* HBiSe₂O₆ [Cc, no. 9], two-dimensional structure, 2 layers: LDA me* 1.48 mₑ
* Cs₂TlSb [Imm2, no. 44]: HLE16 me* 1.13 mₑ
* Cd₃ZnS₃Te [R3m, no. 160]: HSE06 me* 0.16 mₑ
* ZrAuGa [F4̄3m, no. 216]: GGA-PBEsol me* 0.37 mₑ
* Ca5Mg3C16 [Fmmm]: vdW-DF me* 0.50 mₑ
* CdSbSe₂I [C2/m, no. 12]: r2SCAN+SOC me* 0.31 mₑ
* RbSnCl₂I [P1̄, no. 2]: LDA (remark: doubtful) me* 0.28 mₑ
* BeAg₂SnS₄ [I4̄2m, no. 121]: GGA-PBEsol (remark: doubtful: the gap is so narrow that the bands may be inverted) me* 0.09 mₑ
* Cs₂KAu₃C₆ [C2/m, no. 12]: r²SCAN me* 0.38 mₑ
* RbNa2AsO4 [I222]: r²SCAN me* 0.44 mₑ
* CaSn₂S₅ [Pmmn, no. 59]: optB88-vdW me* 0.29 mₑ
* Mg3SnSTeSe2 [Cm]: r²SCAN me* 0.35 mₑ
* ZnPSeS₂ [C2/m, no. 12]: LDA me* 0.22 mₑ
* Ba3MoWO9 [R3c]: GGA-PBEsol me* 3.28 mₑ
* BaSrLa₂Cu₂S₆ [Amm2, no. 38]: GGA-PBEsol me* 0.74 mₑ
* Hf₃TiS₄Se₄ [Pm, no. 6], two-dimensional structure, 2 layers: LDA (remark: doubtful: the gap is so narrow that the bands may be inverted) me* 0.44 mₑ
* CaGa₂P₂O₇ [R32, no. 155]: HSE06 me* 1.01 mₑ
* Ag₂Al₂S₂TeSe [P1, no. 1]: rMS-RPBEl me* 0.19 mₑ
* Rb₅Cl₄I [I4/mmm, no. 139]: TASK me* 0.59 mₑ
* Nb₃Ni₅Sb₅ [C2, no. 5]: LDA me* 0.75 mₑ
* HfS₂ [R3̄m, no. 166], two-dimensional structure, 1 layer: HSE06+D3 me* 0.42 mₑ
* Mg₂Ga₂S₂Se₃ [P3̄m1, no. 164], two-dimensional structure, 1 layer: TM me* 0.16 mₑ
* ScBiO₄ [P2/c, no. 13]: HISS me* 0.45 mₑ
* SbAlTe3 [P21/m]: HSE06 (remark: doubtful: the gap is so narrow that the bands may be inverted) me* 0.21 mₑ